We ran r2SCAN on ZrAsSe (space group No. 71) and found that its reflectance trough wavelength is 440 nm and its reflectivity at the dip wavelength is 41 %.

We ran r2SCAN on PdPtAgAl (space group No. 99) and found that its ρ × λ (worst axis) is 12.6 ×10⁻¹⁶ Ω m².

We ran r2SCAN on AgCdVO₄ (space group No. 62) and found that its electric field gradient (EFG) Vzz at silver nuclei is 7.96 ×10²¹ V/m², its (Vxx − Vyy)/Vzz at the Ag site is 0.51, its electric field gradient (EFG) Vzz at cadmium nuclei is 7.74 ×10²¹ V/m², its (Vxx − Vyy)/Vzz at the Cd site is 0.56, its electric field gradient (EFG) Vzz at vanadium nuclei is -2.37 ×10²¹ V/m² and its (Vxx − Vyy)/Vzz at the V site is 0.37.

When PbRhPuO₆ (space group No. 163) is calculated with r2SCAN+U, the Rh–O nearest-neighbor distance is 2.02 Å, the Pu–O nearest-neighbor distance is 2.04 Å and the Pb–O nearest-neighbor distance is 2.50 Å.